DFT results

Task: estimate the DFT-r2SCAN result for In2Al6As5N3 in Pm.
Answer: mean distance from Al to its nearest neighbour 1.970 Å